Simulation summary

rutile SnO2 (No. 136), 6 GPa
functional: DFT (PBE)
enthalpy difference with respect to the P6222 structure: -734.9 meV/atom